First-principles data

TiRh$_{4}$Al$_{3}$ [P4/mmm] | OFR2 | density of states within about 0.4 eV of the Fermi level 0.542 states/eV per atom
Pd$_{12}$Sn$_{3}$Bi [P4/mmm], Pd$_{i}$ (q = 0), supercell size: 32 atoms | r2SCAN+SOC | density of states within about 0.4 eV of the Fermi level 0.304 states/eV per atom
Hf2Ge [I4/mcm], Pd substituting for Ge, 12.5% Pd | PBEsol | density of states within about 0.4 eV of the Fermi level 0.625 states/eV per atom
Mg$_{2}$PtAg$_{3}$O$_{6}$ [C2/m] | HSE06 | density of states within about 0.4 eV of the Fermi level 0.323 states/eV per atom
NbW4CN4 [P3m1], As substituting for N (site 2 of 4), 1 in 16 | PBEsol | density of states within about 0.4 eV of the Fermi level 0.323 states/eV per atom
CrB-type scandium monosilicide, Ta$_{Sc}$, substituted fraction x = 1/14 | r2SCAN+SOC | density of states within about 0.4 eV of the Fermi level 0.474 states/eV per atom
Ba$_{2}$CaAu [P4/mmm] | HSE06 | density of states within about 0.4 eV of the Fermi level 0.877 states/eV per atom
VRu$_{2}$Zn [Fm-3m], Ru$_{Zn}$ (q = 0), supercell size: 32 atoms | r2SCAN+D3(BJ)-ATM | density of states within about 0.4 eV of the Fermi level 0.660 states/eV per atom | spin polarisation near the Fermi level -0.59 % | net spin moment of the cell 2.821 μB | largest spin moment on one atom 1.228 μB
LaSc$_{2}$Ni [P4/mmm] | r2SCAN+rVV10 | density of states within about 0.4 eV of the Fermi level 1.044 states/eV per atom
Nb$_{4}$MoSi$_{3}$ [C2/c] | N12 | density of states within about 0.4 eV of the Fermi level 0.606 states/eV per atom
HfTiVSi$_{2}$Ge [Pmmn] | LDA | density of states within about 0.4 eV of the Fermi level 0.708 states/eV per atom
ScTi$_{7}$In$_{2}$C$_{4}$P$_{2}$ [Aem2], two widely spaced dopants | r2SCAN+SOC | density of states within about 0.4 eV of the Fermi level 0.476 states/eV per atom
MgNi$_{5}$AsP [C2/c] | HSE03 | density of states within about 0.4 eV of the Fermi level 0.429 states/eV per atom
Ti$_{2}$VCN$_{2}$ [I4/mmm], Mo$_{V}$, substituted fraction x = 1/5 | r²SCAN | density of states within about 0.4 eV of the Fermi level 0.410 states/eV per atom
Hf$_{4}$ZrC$_{4}$N [R3m], N$_{i}$ (q = 0), supercell size: 40 atoms | HSE06 | density of states within about 0.4 eV of the Fermi level 0.113 states/eV per atom
ZnMoN$_{2}$ [P6$_{3}$mc], Zn$_{Mo}$ (q = 0), supercell size: 32 atoms | PBEsol | density of states within about 0.4 eV of the Fermi level 0.220 states/eV per atom